{"formula": "antipolar orthorhombic Pbca Hf0.5Zr0.5O2 with an erbium cation fraction of 6.25% and a compensating oxygen-vacancy concentration of 1.56% of O sites", "case": "Hf15Zr15Er2O63 SQS supercell, one configuration, matched to the polar phase's (111) plane at +2% biaxial strain, own lowest-energy orientation", "xc": "DFT (LDA)", "remark": "not checked against measurements", "short lattice constant of the pseudocubic cell [Å]": 5.033, "second-longest pseudocubic lattice parameter [Å]": 5.081, "length of the longest pseudocubic cell edge [Å]": 5.237}
{"formula": "polar orthorhombic Hf0.5Zr0.5O2 (space group 29) with cation-site Be at 3.12% and compensating O vacancies on 1.56% of the O sublattice", "case": "Zr16Hf15BeO63 SQS supercell, one configuration, matched to the polar phase's (001) plane at 0% biaxial strain, own lowest-energy orientation", "xc": "DFT (LDA)", "remark": "not checked against measurements", "short lattice constant of the pseudocubic cell [Å]": 4.995, "second-longest pseudocubic lattice parameter [Å]": 5.031, "length of the longest pseudocubic cell edge [Å]": 5.191}
{"formula": "C-doped monoclinic HfO2 (P21/c) with C on 1.56% of anion sites and charge-compensating vacancies on 1.56% of O sites", "case": "σ = 0, Hf32CO62 supercell", "xc": "hybrid DFT (HSE06)", "remark": "not checked against measurements", "short lattice constant of the pseudocubic cell [Å]": 5.134, "second-longest pseudocubic lattice parameter [Å]": 5.177, "length of the longest pseudocubic cell edge [Å]": 5.312}
{"formula": "antipolar orthorhombic (Pbca) Hf0.5Zr0.5O2 with Sc on 6.25% of the cation sites and H on 3.12% of the anion sites", "case": "stress-free, one quasi-random Hf15Zr15Sc2O62H2 cell", "xc": "DFT (r2SCAN)", "remark": "not checked against measurements", "short lattice constant of the pseudocubic cell [Å]": 5.023, "second-longest pseudocubic lattice parameter [Å]": 5.083, "length of the longest pseudocubic cell edge [Å]": 5.240}
{"formula": "HfO2 (monoclinic, P21/c) with an S anion-site fraction of 3.12%", "case": "σ = 0, Hf32O62S2 supercell", "xc": "DFT-PBEsol", "remark": "not checked against measurements", "short lattice constant of the pseudocubic cell [Å]": 5.111, "second-longest pseudocubic lattice parameter [Å]": 5.226, "length of the longest pseudocubic cell edge [Å]": 5.235}
{"formula": "tetragonal (P42/nmc) HfO2 with Mg on 6.25% of the cation sites and Mo on 6.25% of the cation sites", "case": "stress-free, one quasi-random Hf28Mg2Mo2O64 cell", "xc": "hybrid DFT (HSE06)", "remark": "not checked against measurements; the tetragonal cell is distorted, and is tetragonal only on average", "short lattice constant of the pseudocubic cell [Å]": 5.066, "second-longest pseudocubic lattice parameter [Å]": 5.075, "length of the longest pseudocubic cell edge [Å]": 5.186}
{"formula": "antipolar Pbca-HfO2 with 6.25% of the host cations replaced by scandium and 3.12% by tungsten", "case": "zero external stress, random alloy modelled by one Hf29Sc2WO64 SQS", "xc": "DFT-PBEsol", "remark": "not checked against measurements", "short lattice constant of the pseudocubic cell [Å]": 4.982, "second-longest pseudocubic lattice parameter [Å]": 5.040, "length of the longest pseudocubic cell edge [Å]": 5.210}
{"formula": "tin-doped tetragonal-phase ZrO2 (P42/nmc), doping level 6.25% of cation sites", "case": "Zr30Sn2O64 SQS supercell, one configuration, matched to the polar phase's (111) plane at 0% biaxial strain, own lowest-energy orientation", "xc": "DFT (r2SCAN)", "remark": "not checked against measurements", "short lattice constant of the pseudocubic cell [Å]": 5.091, "second-longest pseudocubic lattice parameter [Å]": 5.094, "length of the longest pseudocubic cell edge [Å]": 5.253}